Crystal  Case  Theory  Remark  Result
Ti(NH2)Br3* → Ti(HBr)(NH)Br2* on N/Ti-terminated TiN(100)  -  harmonic transition-state theory on r2SCAN+rVV10//rev-vdW-DF2  the same calculation in rev-vdW-DF2 missed its lab check on barriers  log₁₀ of the forward rate constant k_f (s⁻¹) at 200 °C -16.4; log₁₀ of the forward rate constant k_f (s⁻¹) at 300 °C -10.9; log₁₀ of the forward rate constant k_f (s⁻¹) at 400 °C -7.0; log10(k_−1/s⁻¹), reverse step, T = 300 °C 9.1
free pair of neutral copper and iodine atoms  lowest electronic state found, positive when I carries the partial positive charge  scalar-relativistic r2SCAN  -  dipole moment at R = 1.3 Å -1.45 D; dipole moment at R = 1.4 Å -1.91 D; dipole moment at R = 1.5 Å -2.23 D; dipole moment at R = 1.6 Å -2.48 D; dipole moment at R = 1.8 Å -2.87 D; dipole moment at R = 2 Å -3.22 D
substitutional La at the Al site in an amorphous Al2O3 stack between W(110) electrodes with 6.2 extra O/nm²  at interface 1, 2.9 Å from the electrode's outer plane, bonded to 4 O, 8.8×10¹³ per cm²  LAK  one site in one model; includes a wider rearrangement of the stack; only its sign was checked against measurements  electron barrier shift (positive for an increase in effective work function) 0.28 eV
oxygen vacancy near the a-Al2O3/a-InGa3Zn2O8 interface  at a depth of 0.4 Å in amorphous Al2O3 from interface 2, with 2 Al, 1 Ga and 1 In nearest neighbors  TASK  one site in one model; a nearby site is lower; a lower state of another sort isn't counted; includes a wider rearrangement of the stack; not converged with the cell's size; a lower structure may be missing; the same calculation in HSE06 missed its lab check  U_eff (q = +1) -1.46 eV
Zr(NEtMe)4 adsorbed on amorphous InGaZnO4 with 6.9 OH per nm²  coverage 0.43 per nm², reacted: ZrC12H33N4 (with H from the surface, on Ga and O)  HSE06-D3//r2SCAN+rVV10  not checked against measurements; one small patch, and a learned potential made the glass; the surface is metastable, as it has a lower form; other products may be lower  reactive chemisorption energy, gas-phase reference (negative = exothermic) -3.62 eV
pristine Ru(0001)  trimethylamine adsorbed, at a gas pressure of 10 Pa, in a 1.01 nm² simulation cell  transition-state theory on rev-vdW-DF2//r2SCAN+rVV10  this method missed its lab check on desorption  log10 of the equilibrium site occupancy (fraction of sites) by the intact molecule at 250 °C, neglecting reactions -1.1
freestanding (001)-oriented tetragonal HfO2 (P42/nmc) thin film with a thickness of 4 cation layers  indexed with a = 3.6 Å, b = 3.6 Å, c = 5.2 Å, 2 × (O → 2 F) per 25 Å² surface cell on each side  one-shot HSE06 on r2SCAN+rVV10 orbitals and geometries  not checked against measurements; the film left that phase as it relaxed, and what it became depends on the search  excess energy normalised to surface area, averaged over both sides, taking the crystal and free HF and H2O at 0 K as zero -1.258 J m-2; relative energy (references: monoclinic P21/c bulk, free HF and free H2O, 0 K) -343.5 meV per cation; substitution energy per O replaced with 2 F, relative to the clean slab, with HF as reactant and H2O as by-product (negative if exothermic) -2.047 eV
pristine Mo(110)  bis(cyclopentadienyl)dihydridomolybdenum adsorbed on a full inhibitor layer of bis(dimethylamino)dimethylsilane (bound by SiMe2(NMe2)2 → SiC6H17N2* + ½ H2; 2.0 per nm²), less one molecule per cell,, at a gas pressure of 10 Pa, in a 1.54 nm² simulation cell  transition-state theory on rev-vdW-DF2//r2SCAN+rVV10  not checked against measurements; with estimated vibrations  log10 of the equilibrium site occupancy (fraction of sites) by the intact molecule at 250 °C, neglecting reactions 0.0